Simulation summary

In the lab, undoped SiC (3C, F-43m) shows a band gap of 2.23 eV (300 K). According to HSE06 hybrid DFT, Mn substituting for Si in 3C-SiC in F-43m (1 in 16) has a calculated widest gap near the Fermi level of 1.389 eV, a calculated gap between filled and empty levels of 0.000 eV, a net spin moment of the cell of 3 μB and a largest spin moment on one atom of 3.351 μB.

According to SCAN+rVV10, Mg₂PtSiSr in I4mm, No. 107 (remark: doubtful: it includes the strain energy of another functional's geometry) has an energy of formation of -0.70 eV per atom.

At the HISS+SOC level, the (110) surface of YAgSnTe3 in P21/m (7.6 Å film) shows a calculated smallest direct gap of 1.639 eV.

According to HSE06 hybrid DFT, Ag substituting for Mg in MgZrRh in P4/nmm (1 in 18) has a density of states within about 0.4 eV of the Fermi level of 0.443 states/eV per atom.

According to GGA-PBEsol, a neutral H interstitial in CI₁₂Zr₆ in R3̄, No. 148 (vs. pure elements, 38 atoms/cell) has a defect formation energy of 0.25 eV.

At the GGA-PBEsol level, W substituting for Bi in Mg2YBiO6 in R3 (1 in 4) (remark: doubtful) shows a net spin moment of the cell of 0.403 μB and a largest spin moment on one atom of 0.024 μB.

According to GGA-PBEsol, an As-for-Ni substitution in L12 MnNi₃ (1 in every 24 substituted) (remark: doubtful) has a substitution energy of -0.65 eV.

According to r2SCAN meta-GGA, a P-for-O substitution (site 2 of 2) in CaNi₄O₈ in R3̄m, No. 166 (doped with 12.5% phosphorus) (remark: doubtful: the cells may differ in a second way, such as a distortion that only some of them made, so their differences needn't come from the stated change) has a lattice constant c of 17.39 Å.

At the SCAN+rVV10 level, the (100) surface of Ca2MgPd2 in Immm (10.8 Å film) shows a density of states within about 0.2 eV of the Fermi level of 0.456 states/eV per atom.

At the MACE-MPA-0 (machine-learned potential) level, a Cd-for-In substitution (site 1 of 5) in ordered In₀.₈₇₅Ga₀.₁₂₅As₀.₈₇₅Sb₀.₁₂₅ in Cm, No. 8 (1 in every 14 substituted) shows a substitution energy of 0.05 eV.

According to r2SCAN meta-GGA, a (0 1 0) slab of GeHf₂NiSi in C2/m, No. 12 (5.8 Å thick) has a mean distance to the nearest neighbour of 2.479 Å, a distance between the film's outermost nuclei of 4.237 Å and a shortest distance between two atoms of 2.166 Å.

At the HSE06 hybrid DFT level, I substituting for S (next to 1 S) in BaPd2S4 in P21/m (1 in 16) shows a calculated widest gap near the Fermi level of 0.388 eV and a calculated gap between filled and empty levels of 0.000 eV.

At the PBEsol+SOC level, a (110) film of La2Sc (about 10 Å thick, with Ce for the outermost La) shows a density of states within about 0.2 eV of the Fermi level of 3.491 states/eV per atom, a largest spin moment on one atom of 0.674 μB and a largest orbital moment on one atom, in size of 0.428 μB.

According to GGA-PBEsol, a B-for-C substitution in BaCF in C2/m, No. 12 (1 in every 8 substituted) (remark: doubtful: the cell isn't fully relaxed) has a calculated widest gap near the Fermi level of 1.417 eV and a calculated gap between filled and empty levels of 1.075 eV.

At the HSE06 hybrid DFT level, the (010) surface of Zn3Se2Te in Cc (6.1 Å film) shows a surface energy of 0.32 J/m².

At the r2SCAN meta-GGA level, the (110) surface of TiMnIrSn in F-43m (4.4 Å film) (remark: doubtful) shows a largest spin moment on one atom of 3.901 μB.

At the GGA-PBEsol level, a (101̄0) slab of AlTaTi in P6₃/mmc, No. 194 (7.9 Å thick) shows a surface energy of 2.57 J/m².

At the r2SCAN meta-GGA level, a P-for-S substitution in AgBiBr₂S in Cmcm, No. 63 (1 in every 6 substituted) (remark: doubtful: it includes the strain energy of another functional's geometry) shows a substitution energy of 1.39 eV.

At the GGA-PBEsol level, Fe8Ga in I4/mmm shows a density of states within about 0.4 eV of the Fermi level of 1.001 states/eV per atom, a spin polarisation near the Fermi level of 17.17 % and a largest spin moment on one atom of 2.172 μB.

According to r2SCAN meta-GGA, a (1 1 0) slab of AgMgY₂ in P4/mmm, No. 123 (13.0 Å thick) has a work function of 3.52 eV.

At the r2SCAN meta-GGA level, a neutral N interstitial in hP16-tungsten triboride in P6₃/mmc, No. 194 (calculated in a cell of 48 atoms) shows a density of states within about 0.4 eV of the Fermi level of 0.150 states/eV per atom.

According to SOGGA11, an As-for-S substitution in AlCuSTe in I2₁2₁2₁, No. 24 (1 in every 8 substituted) (remark: doubtful: it includes the strain energy of another functional's geometry) has a substitution energy of 1.30 eV.

According to optB86b-vdW, BaCo₂Ga₃ in Cmcm, No. 63 has a density of states within about 0.4 eV of the Fermi level of 0.762 states/eV per atom.

At the r²SCAN+rVV10 level, a Ga-for-Sn substitution in S₂Se₂SnZr in P1̄, No. 2 (1 in every 4 substituted) shows a substitution energy of 0.53 eV.